First-principles data

[AM05] NiMnSTe (P3m1): net magnetization = 0.79 μB/atom